* bare Cu(111), surface Cu atom (bonded to 9 Cu, and to O of the adsorbate; 0.1 Å above the adsorbate-free surface's top heavy atom) beside intact adsorbed Si(OEt)4, coverage 0.67 per nm²: PBEsol ΔSCF on r2SCAN+rVV10 geometries (remark: its lab check passed, but had no case like this) Cu 2p3/2 binding energy (referenced to the Fermi level, calibrated to one measured line) 932.49 eV, Cu 2p3/2 binding energy shift relative to the substrate peak -0.32 eV